Q: What does DFT-LDA give for a 2D sheet of bismuth telluride (biaxial strain ε∥ = +0.75%)?
A: The EA is 4.71 eV.